Computed values

Crystal	Space group	Theory	Result
Ti$_5$GeTe$_2$	No. 140	r2SCAN meta-GGA	shear modulus 62 GPa; Young's modulus 161 GPa
MgInPTe	No. 160	HSEsol	calculated least direct gap 1.27 eV; density 4.34 g/cm³